Calculated properties

Q: What does r2SCAN+rVV10 with HSE06 band edges give for interstitial Cu in PdSe2O5 in C2/c (remark: further charges may be stable)?
A: The (+/0) charge transition level above the VBM is 2.01 eV and the (+/0) charge transition level below the CBM is 0.85 eV.

Task: estimate the hybrid DFT (HSE06) result for the As vacancy (VAs) in Al₅As₃S₃ in Pmm2 (Wyckoff position 1c at (0.5, 0, 0.26)) (remark: further charges may be stable).
Answer: (3+/+) charge transition level above the VBM 0.07 eV, (3+/+) charge transition level below the CBM 2.23 eV, (+/-) charge transition level above the VBM 1.06 eV and (+/-) charge transition level below the CBM 1.24 eV